First-principles data

tetragonal NbPd9Sb2 in P4/mmm, no. 123 / r2SCAN / reflectivity (450 nm) 55 % / reflectivity (550 nm) 60 % / reflectivity (633 nm) 61 % / reflectivity (650 nm) 60 %
triclinic C9H12N2O6 in P1, no. 1 / r²SCAN+rVV10 / ⟨q_Bader⟩(C) 0.72 e / ⟨q_Bader⟩(H) 0.28 e / ⟨q_Bader⟩(O) -1.19 e / ⟨q_Bader⟩(N) -1.34 e
orthorhombic Y3Ag2Ga3 in Cmcm, no. 63 / r2SCAN / real part of the dielectric constant at a wavelength of 633 nm -3.3 / imaginary part of the relative permittivity at 633 nm 13
tetragonal Ba2Ag4SbAs3 in P-4m2, no. 115 / r2SCAN / hyperbolic bandwidth 0.80 eV / average interband ε₂ between 800 and 2500 nm 13
C2H12N6O8S2Zn in I-42d / r²SCAN+rVV10 / formation energy per atom -0.8 eV/atom
monoclinic Sr6SbAs2I3 in C2/m, no. 12 / r²SCAN+rVV10 / antimony 5s occupation number per atom 1.7 / VBM-referenced center of mass of the occupied Sb 5s partial DOS -7.49 eV / antimony 5p occupation number per atom 5.0 / VBM-referenced center of mass of the occupied Sb 5p partial DOS -0.49 eV / arsenic 4s occupation number per atom 1.8 / VBM-referenced center of mass of the occupied As 4s partial DOS -8.81 eV
orthorhombic TiTa3W4 in Immm, no. 71 / r2SCAN / atomic volume 17 Å³ per atom
orthorhombic In2Ga6Al in Cmmm, no. 65 / r2SCAN / indium 5s occupation number per atom 1.2 / centre of gravity of the occupied In 5s states with respect to the Fermi energy -4.69 eV / indium 5p occupation number per atom 1.7 / centre of gravity of the occupied In 5p states with respect to the Fermi energy -4.25 eV / gallium 4s occupation number per atom 1.2 / centre of gravity of the occupied Ga 4s states with respect to the Fermi energy -5.62 eV
cubic ScMgAu2 in Fm-3m, no. 225 / r2SCAN / L* value 77 / color coordinate a* 6 / color parameter b* 12 / CIELAB chroma C* 13
IrAgZn6 in Pmm2 / r2SCAN / reflectivity (450 nm) 50 % / reflectivity (550 nm) 57 % / reflectivity (633 nm) 60 % / reflectivity (650 nm) 62 %
tetragonal Nb2Mo3 in P4/mmm, no. 123 / r2SCAN / interband contribution to ε_2 at 0.5 eV 38 / interband contribution to ε_2 at 0.75 eV 33 / interband contribution to ε_2 at 1 eV 31 / interband contribution to ε_2 at 1.25 eV 35 / interband contribution to ε_2 at 1.5 eV 31 / interband contribution to ε_2 at 2 eV 23
trigonal FeIrCl6 in P-31c, no. 163 / r²SCAN+U+rVV10 / effective mass of holes in the a–b plane 4.4 m_0 / hole effective mass along c 4.9 m_0